Within hybrid DFT (HSE06), KNa$_2$VO$_4$ (space group I-42m) is found to have a calculated minimum vertical band gap of 5.664 eV.
As measured, SnO (P4/nmm) has a smallest direct gap of 2.27 eV. alpha-SnO (space group P4/nmm) was studied in r2SCAN+D3(BJ) (remark: doubtful: the gap is so narrow that the bands may be crossed or inverted), where its calculated minimum vertical band gap equals 2.252 eV.
Ba$_2$Sr$_2$P$_2$O (space group I4/mmm) (+1% biaxial strain in the (001) plane) was studied in RS-DDH, where its calculated minimum vertical band gap equals 1.437 eV.
Ge$_{13}$C (space group I-4m2) was studied in HISS (remark: doubtful), where its calculated minimum vertical band gap equals 0.360 eV.